First-principles data

CuZn<sub>2</sub>Ta<sub>2</sub>N<sub>5</sub> (No. 36) by r2SCAN meta-GGA → density 8.29 g/cm³, energy above competing phases 88 meV/atom, cohesive energy 5.34 eV/atom
TiNb<sub>2</sub>S<sub>6</sub> (No. 164) by r2SCAN+rVV10 → magnetic moment 0.0 μB per atom
SrLu<sub>2</sub>S<sub>4</sub> (No. 63) by r2SCAN+rVV10 → volume 23 Å³ per atom
Zr<sub>3</sub>Ti<sub>2</sub>Si<sub>3</sub> (No. 193) by r2SCAN meta-GGA → volume 18 Å³ per atom